First-principles data

Task: estimate the MACE-MPA-0+D3(BJ) (machine-learned potential) result for trigonal Sn3TiS3Se5 (No. 156).
Answer: lowest zone-center optical phonon frequency (negative if imaginary) 14.51 cm^-1

Task: estimate the r2SCAN meta-GGA result for rhombohedral ordered Sc0.5In0.5N (No. 166).
Answer: lowest zone-center optical phonon frequency (negative if imaginary) 137.8 cm^-1

Q: What does DFT (PBE) give for tetragonal Cu2LaSi2 (No. 139)?
A: The lowest zone-center optical phonon frequency (negative if imaginary) is 94.03 cm^-1.

Task: estimate the bond-order (force field) result for trigonal ordered Cd0.5Zn0.5Te (No. 156) (+1.5% axial strain along [11-20] at fixed cross-section).
Answer: lowest zone-center optical phonon frequency (negative if imaginary) 61.80 cm^-1

Q: What does DFT (PBEsol) give for LaGaO3 (Pm-3m) (at 4 GPa)?
A: The lowest zone-center optical phonon frequency (negative if imaginary) is 89.21 cm^-1.

Task: estimate the DFT (PBEsol) result for monoclinic AlYN2 (No. 12).
Answer: lowest zone-center optical phonon frequency (negative if imaginary) 154.9 cm^-1, ⟨ε_∞⟩ 6.050 and orientationally averaged refractive index in the long-wavelength limit 2.460

Task: estimate the DFT (PBEsol) result for rhombohedral PbSi3 (No. 160).
Answer: lowest zone-center optical phonon frequency (negative if imaginary) 58.87 cm^-1

Q: What does SevenNet-l3i5 (machine-learned potential) give for wolframite WNiO4 (remark: not the ground state)?
A: The lowest zone-center optical phonon frequency (negative if imaginary) is 94.17 cm^-1.

Task: estimate the DFT (PBE) result for tetragonal Al2Ga3InN6 (No. 115) (ε_biax = -1.5% in the (001) plane).
Answer: lowest zone-center optical phonon frequency (negative if imaginary) 89.30 cm^-1 and ⟨ε_∞⟩ 5.960

Task: estimate the r2SCAN meta-GGA result for Y2Sc3N5 (I4/mmm).
Answer: lowest zone-center optical phonon frequency (negative if imaginary) 126.6 cm^-1

Q: What does PBEsol+D3(BJ) give for hexagonal CdSe (+1% uniaxial deformation along [0001])?
A: The lowest zone-center optical phonon frequency (negative if imaginary) is 22.70 cm^-1.

Q: What does DFT (PBE) give for orthorhombic HgCd2MgS4 (No. 38)?
A: The lowest zone-center optical phonon frequency (negative if imaginary) is 29.64 cm^-1.

Task: estimate the SevenNet-0 (machine-learned potential) result for orthorhombic ZrNbSrBaO6 (No. 47).
Answer: lowest zone-center optical phonon frequency (negative if imaginary) -30.70 cm^-1

Q: What does r2SCAN+rVV10 give for trigonal ordered HfS0.5Se1.5 (No. 156) (ε_biax = +1% in the (0001) plane)?
A: The lowest zone-center optical phonon frequency (negative if imaginary) is 21.01 cm^-1.

Task: estimate the PET-OMAD-S (machine-learned potential) result for orthorhombic MoHfTi2Si4 (No. 25) (remark: doubtful: it relaxed to a cell whose proportions differ from the given one's by over 8%).
Answer: lowest zone-center optical phonon frequency (negative if imaginary) 88.47 cm^-1

Q: What does r2SCAN meta-GGA give for monoclinic Bi3Li2NaS6 (No. 12) (+3% biaxial strain parallel to (010), zero out-of-plane strain)?
A: The lowest zone-center optical phonon frequency (negative if imaginary) is -100.1 cm^-1, the ⟨ε_∞⟩ is 8.002 and the orientationally averaged refractive index in the long-wavelength limit is 2.829.